DFT results

otherwise H-covered Si(110), reaction Ga(CH3)2* + H* → GaCH3* + CH4(g) (elimination from an adsorbed fragment; the group's CH3 leaves with the other site's H, and its Ga atom bonds to that site) at two bonded surface atoms (Si-Ga(CH3)2 and Si-H), 1.25 nm² cell by HSE06-D3(BJ)//r2SCAN+rVV10 (remark: its k-points omit Γ, so the gap may be too wide) -> computed gap between the highest occupied and lowest unoccupied levels of the unreacted thin slab (surface states included) 2.48 eV, position of the slab's highest filled level on the vacuum scale prior to the reaction step -5.36 eV, E_LUMO of the slab vs. vacuum (before the step) -2.88 eV, computed thin-slab E_g at the TS including surface states 2.27 eV, computed thin-slab band gap with surface states for the product surface after any gaseous product has desorbed 2.27 eV, highest occupied orbital energy E_HOMO of the reacted slab (vacuum level at zero, any gaseous product desorbed) -4.95 eV
a-SiO2 (4.1 F/nm²), etch step (*O)2SiF2 + ClF3(g) → (*O)SiF3 + *OClF2 (ClF3 breaking the Si-O back bond), at the Si that starts bonded to F at 1.56, F at 1.58, O at 1.60 and O at 1.61 Å, whose 1.61 Å bond breaks, 1.45 nm² cell by HSE06-D3(BJ)//r2SCAN+rVV10 (remark: one edge is a state of the slab's back; one patch of a glass that a learned potential made; one site of one small amorphous model; the surface is metastable, as it has a lower form) -> computed gap between the highest occupied and lowest unoccupied levels of the thin slab before reaction, including surface states 7.63 eV, vacuum-referenced highest occupied eigenvalue of the slab prior to the step -9.82 eV, energy of the lowest unoccupied state of the initial slab, referenced to vacuum -2.19 eV, computed E_g of the thin slab at the TS, surface states included 4.24 eV, computed HOMO–LUMO gap of the thin slab with the reaction products adsorbed, including surface states 5.02 eV
F/NH-terminated β-Si3N4(0001) (6.0 F/nm², 6.0 NH/nm²), etch step (*N)2SiF2 + HCl(g) → (*N)SiClF2 + *NH (HCl breaking the Si-N back bond; once the site has reacted with 1 HF; the site also has a dative bond to *NH2), 1.50 nm² cell by HSE06-D3(BJ)//r2SCAN+rVV10 (remark: one edge is a state of the slab's back; other bonds change too) -> computed HOMO–LUMO gap of the thin slab with the reaction products adsorbed, including surface states 5.02 eV